BLYP gives the (100) surface of LaNiAs2 (P4/nmm) (9.9 Å film) (remark: doubtful: it includes the strain energy of another functional's geometry) a surface energy per unit area of 0.6 J m-2.

r2SCAN+rVV10 gives the (11-20) facet of TlNiGaF6 (P312, trigonal) (7.8 Å thick film) (remark: doubtful: it includes the strain energy of another functional's geometry) a surface energy per unit area of 0.6 J m-2.

r2SCAN meta-GGA predicts that the (10-10) facet of Y2ZrRh3 (P-3m1, trigonal) (12.2 Å thick film) has a surface energy per unit area of 1.4 J m-2.

r2SCAN+rVV10 gives the (001) facet of IrNi2 (I4/mmm, tetragonal) (15.4 Å thick film) (remark: doubtful: it includes the strain energy of another functional's geometry) a surface energy per unit area of 2.7 J m-2.

r2SCAN+D3(BJ)-ATM predicts that the (100) facet of Au4Ag5In (C2/m, monoclinic) (7.2 Å thick film) has a surface energy per unit area of 1.3 J m-2.

PET-OMat-S (machine-learned potential) predicts that the (010) facet of Mg4La2PtAg (Amm2, orthorhombic) (11.0 Å thick film) has a surface energy per unit area of 0.8 J m-2.

HISS predicts that the (100) facet of Ta5Au (Cmmm, orthorhombic) (5.1 Å thick film) (remark: doubtful: it includes the strain energy of another functional's geometry) has a surface energy per unit area of 2.9 J m-2.

DFT (PBEsol) gives the (11-20) surface of SrCaNI (R-3m) (7.7 Å film) a surface energy per unit area of 0.5 J m-2.